- Zr3TiN4 [I4/mmm]: r²SCAN mass density 6.797 g cm⁻³, average nearest-neighbor distance 2.245 Å, a 4.520 Å, c 18.06 Å